* Na$_{3}$LuBr$_{6}$ (R3): GGA-PBEsol theoretical smallest direct gap 4.367 eV